Computed values

Crystal & Symmetry & Functional & Remark & Direct absorption edge (α = 1 μm⁻¹) [eV] & Theoretical optical absorption onset relative to E$_g$ [eV] & Direct absorption edge (α = 10 μm⁻¹) [eV] & Direct optical absorption coefficient α at λ = 589 nm [per μm] & Ideal solar cell efficiency η (thickness L = 0.5 μm, direct absorption) [%] \\
\hline
cesium strontium lead chloride Cs$_3$SrPb$_2$Cl$_9$ & P$\bar{3}$m1, trigonal & r2SCAN+rVV10 shifted to the HSE06 gap & - & 4.27 & 0.09 & 4.55 & 0.00 & 0.0 \\
MnRb$_2$Cl$_2$F$_2$ & I4/mmm, tetragonal & r2SCAN+U shifted to the HSE06 gap & - & 6.15 & 0.52 & 7.15 & 0.00 & 0.0 \\
sodium calcium holmium bromide NaCaHoBr$_6$ & P$\bar{3}$1c, trigonal & r2SCAN+rVV10 shifted to the HSE06 gap & 4f levels left out & 5.62 & 0.25 & 5.79 & 0.00 & 0.0 \\
C11H9FN2O2 & P-1 & r2SCAN+rVV10 shifted to the HSE06 gap & - & 4.32 & 0.05 & 4.38 & 0.00 & 0.0 \\
Fr2NaVF6 & C2/m & r2SCAN+U shifted to the HSE06 gap & - & 7.07 & 3.49 & 7.56 & 0.00 & 0.1 \\
cadmium manganese protactinium oxide Cd$_2$MnPaO$_6$ & P$\bar{1}$, triclinic & r2SCAN+U shifted to the HSE06 gap & - & 3.32 & 0.19 & 4.34 & 0.00 & 1.5 \\
SnBaTeO$_6$ & P312, trigonal & r2SCAN shifted to the HSE06 gap & - & 5.24 & 0.66 & 5.59 & 0.00 & 0.0 \\
KVP2O7 & P21/c & r2SCAN+U shifted to the HSE06 gap & - & 3.27 & 0.04 & 5.35 & 0.00 & 2.1 \\